Computed values

crystal & space group & case & method & remark & ω_max(Γ) [cm-1] \\
\hline
cubic Cu2LiSi & #225 & pressure: 15 GPa & LDA & without LO-TO splitting & 520 \\
Zr3Se4Te2 & P-3m1 & on the lattice of Sn3Se4Te2 & r2SCAN+rVV10 & without LO-TO splitting & 243 \\
trigonal TaNbSi2C4 & #156 & ε_[11-20] = -1.6%, uniaxial & GGA-PBEsol & without LO-TO splitting & 729 \\
orthorhombic ordered RhCd0.5Hg1.5 & #65 & ε_[010] = +3%, uniaxial & GGA-PBEsol & without LO-TO splitting & 167 \\
tetragonal Al2Ru & #139 & - & PET-OMAD-S (machine-learned potential) & without LO-TO splitting & 430 \\
cubic NiAu & #221 & - & HSE & without LO-TO splitting & 205 \\
BaCa2SeO6 & R-3 & +1% biaxial strain in the (0001) plane & r²SCAN & without LO-TO splitting & 676 \\
ZnO2 & Pa-3 & +0.5% biaxial strain in the (110) plane & r2SCAN+D4 & without LO-TO splitting & 883 \\
monoclinic WLuSr2O6 & #12 & +2.25% shear, axes [100] and [010] & r²SCAN & without LO-TO splitting & 811 \\
tetragonal B4CO4 & #82 & pressure: 2.5 GPa & GGA-PBEsol & without LO-TO splitting & 1171 \\
Pb2Ge2STe3 & R3m & +1.2% biaxial strain in the (0001) plane & PET-OMat-S (machine-learned potential) & without LO-TO splitting & 195 \\
rhombohedral Li2RbSbBr6 & #148 & (0001) in-plane biaxial strain of -0.8% & GGA-PBEsol & without LO-TO splitting & 274 \\